crystal; space group; method; reflectance (450 nm) [%]; reflectance (550 nm) [%]; reflectance (633 nm) [%]; reflectance (650 nm) [%]
Y3Ni4Al2; C2/m, No. 12; r2SCAN meta-GGA; 51; 56; 57; 57
BaCo2B2; I4/mmm, No. 139; r2SCAN meta-GGA; 37; 39; 40; 41
ScMgMo; P4/nmm, No. 129; r2SCAN meta-GGA; 57; 58; 60; 61
Zr2Ti2GaC3; P63/mmc, No. 194; r2SCAN meta-GGA; 44; 47; 50; 51
Y3Mg3AuZn2; P-62m, No. 189; r2SCAN meta-GGA; 52; 69; 66; 66
TiPd6Ag; P4/mmm, No. 123; r2SCAN meta-GGA; 67; 68; 66; 66
Sr2MgAl3Ge4; P-4m2, No. 115; r2SCAN meta-GGA; 55; 46; 43; 43
La5Ru2Bi; I4/mcm; r2SCAN meta-GGA; 47; 51; 50; 50
CaAu4Ge; Pmma, No. 51; r2SCAN meta-GGA; 55; 57; 55; 56
Hf5Sn3S; P63/mcm; r2SCAN meta-GGA; 46; 48; 50; 49
Sc3RuCu2; Cmmm; r2SCAN meta-GGA; 43; 43; 42; 43
Y4Pd2Zn5; P2/m, No. 10; r2SCAN meta-GGA; 52; 59; 62; 63